crystal	case	method	remark	result
H_i in the interfacial region of SiO2 on Si(111)	amorphous SiO2 layer, 0.1 Å away from interface 1, bonded to 2 silicon atom(s) when the charge is +1 and 1 when it is -1	HISS	one site in one model; the same calculation in HSE06 missed its lab check	E(+1/-1) − EV, with EV of Si 0.95 eV
O_i in the interfacial region of HfSiO4 on Si(001)	0.8 Å into the Si from interface 2, the lower (001) face of Si against HfSiO4, bonded to 2 Si at charge 0, bonded to 1 Hf + 1 Si at charge -2	TASK	one site in one model; one charge is only metastable; its depth differs with its charge; the same calculation in HSE06 missed its lab check	E(0/-1) − EV, with EV of Si 2.22 eV
H-decorated O vacancy close to the interface of HfO2 on Si(001)	a-HfO2, 6.5 Å from interface 1 = upper Si(001) surface in contact with HfO2	HISS	one site in one model; one charge is only metastable; the passivant doesn't stay bonded at the defect; its depth differs with its charge; the same calculation in HSE06 missed its lab check	E(+2/+1) − EV, with EV of Si -0.84 eV
H_i in the interfacial region of Si3N4 on Si(001)	1.5 Å from interface 2 in a-Si3N4, bonded to 1 N for q = +1 and to 1 Si for q = -1	TASK	one site in one model; one charge is only metastable; the H stays a proton, with its electrons on the stack's own atoms; the same calculation in HSE06 missed its lab check	E(+1/0) − EV, with EV of Si 1.74 eV